First-principles data

CBiO3 in R-3m, ultrathin sheet, 1L by r²SCAN+rVV10 -> VBM depth below vacuum 5.65 eV
In2SSe2, ultrathin sheet by TASK -> VBM depth below vacuum 6.63 eV
InGaSb2 in Pmn21, (110) surface, 8.7 Å film by HSEsol -> VBM depth below vacuum 4.99 eV
SrIrGaO6 in P312, (11-20) surface plane, 5.1 Å slab by HSE (remark: doubtful: this k-mesh is coarse for a metal) -> VBM depth below vacuum 7.03 eV
Ba2ThAg2Se5 in C2/m, (010) surface plane, 6.5 Å slab by GGA-PBEsol -> VBM depth below vacuum 4.24 eV
Cs2HgF4 in I4/mmm, (001) surface plane, 14.2 Å slab by N12-SX -> VBM depth below vacuum 5.77 eV
Al5As2Sb3 in Cm, (010) surface, 4.2 Å film by r²SCAN -> VBM depth below vacuum 5.54 eV
ScTlGeBr6 in P312, (11-20) surface, 14.0 Å film by TM -> VBM depth below vacuum 6.47 eV
TlCdSbCl6 in P312, (11-20) surface plane, 10.2 Å slab by HSE -> VBM depth below vacuum 7.50 eV
KNaTl2O2 in Cm, (010) surface, 7.1 Å film by HSE -> VBM depth below vacuum 4.17 eV
MgTi3O6, (11-20) slab, roughly 8 angstroms thick, using the ordered phase's crystallographic axes, outermost oxygen atoms replaced by nitrogen by r²SCAN -> VBM depth below vacuum 6.20 eV
NbO2I in Pnma, ultrathin sheet, 1L by HSE06+D3(BJ) -> VBM depth below vacuum 6.28 eV
MgZn3O4 in I4/mmm, (100) surface plane, 4.3 Å slab by r²SCAN+D4 -> VBM depth below vacuum 4.98 eV
BiAsSe3, sheet by GGA-PBEsol (remark: doubtful) -> VBM depth below vacuum 5.72 eV
HfZrTi2S8 in C2/m, ultrathin sheet, 1L by HSE06+D3 -> VBM depth below vacuum 6.65 eV
Cd3Zn2Se2Te3 in R3m, (11-20) surface plane, 8.7 Å slab by GGA-PBEsol -> VBM depth below vacuum 5.40 eV
CaAuSb in P63mc, (11-20) surface plane, 4.6 Å slab by HSE -> VBM depth below vacuum 3.84 eV
RhTeCl in C2/m, sheet, 1 layer by r²SCAN+D3(BJ) -> VBM depth below vacuum 5.74 eV
LaNiO6I in P312, (11-20) surface plane, 7.8 Å slab by HSE12s -> VBM depth below vacuum 6.88 eV
MgNb2S4 in Pnnm, (001) surface plane, 8.4 Å slab by HISS -> VBM depth below vacuum 4.70 eV
disodium hexachloropalladate, neutral antisite sodium on the palladium sublattice in a sheet, simulation box of 36 atoms by HSEsol -> VBM depth below vacuum 8.12 eV
Ga2SeS in P2/m, sheet, 2 layers by HISS -> VBM depth below vacuum 6.45 eV
InAl2P2Sb in I-4m2, (100) surface, 4.1 Å film by HSE -> VBM depth below vacuum 5.36 eV
CdSbSe2I in C2/m, (100) surface, 13.5 Å film by MGGAC -> VBM depth below vacuum 5.86 eV
Li2RaGeSe4 in I-42m, (100) surface plane, 3.5 Å slab by r²SCAN -> VBM depth below vacuum 5.70 eV
alpha-tin(II) oxide in P4/nmm, ultrathin sheet, layer count 2 by DFT-LDA -> VBM depth below vacuum 4.77 eV [measured: SnO (P4/nmm): ionisation energy 4.65 eV (film, p-type, measured in air, photoelectron spectroscopy in air)]
MnTeMoO6, ultrathin sheet by HSE -> VBM depth below vacuum 7.25 eV
HfZrSn2S8 in I-4m2, (100) surface plane, 12.5 Å slab by HSE12 -> VBM depth below vacuum 6.87 eV
MgCd3STe3 in R3m, (11-20) surface, 4.5 Å film by HISS -> VBM depth below vacuum 6.48 eV
BiF2Cl in Cmcm, (001) surface plane, 14.3 Å slab by vdW-DF3-opt1 -> VBM depth below vacuum 8.17 eV
Ge5Si in P-62m, (10-11) surface plane, H-passivated thin film, t = 8.8 Å by GGA-PBEsol -> VBM depth below vacuum 4.67 eV
LaAgSeTe in R-3m, (11-20) surface plane, 7.1 Å slab by r²SCAN -> VBM depth below vacuum 4.62 eV